First-principles data

Ca6SiBi2 (space group P-62m) / r²SCAN+rVV10 / magnetization M: 0.22 Bohr magnetons per atom
RbAgAc2F8 (space group Pmmm) / HSE06 / calculated direct band gap: 5.41 eV / calculated SOC-corrected band gap: 5.25 eV / calculated smallest same-k valence-to-conduction gap with SOC: 5.25 eV